Crystal	Space group	Functional	Remark	E_form [eV per atom]
Nb3Ru2Mo4	P-3m1	HSE06	doubtful: it includes the strain energy of another functional's geometry	0.02
Hf8CN	Fm-3m	OFR2	-	-0.56